r2SCAN predicts that Sr2RhPt3Ga4 [P-4m2] has a Pt–Ga nearest-neighbor distance of 2.51 Å, a Rh–Ga nearest-neighbor distance of 2.51 Å and a Sr–Ga nearest-neighbor distance of 3.31 Å.
r2SCAN predicts that monoclinic Sc2ZnSi2 [C2/m] has a Fermi-level density of states of 0.50 per eV per atom.